Formula, System, Theory, Remark, "Direct non-radiative multiphonon capture cross-section for electrons at room temperature, defect initially in charge state -2 [cm²]"
gallium nitride, "vacancy–In defect pair (VGa–InGa), M_tot = 1 μ_B at q = -2, M_tot = 0 μ_B at q = -3", r2SCAN + one-dimensional multiphonon theory with HSE06 coupling, "such values missed their lab check badly, and real capture can be far faster", 1.4e-19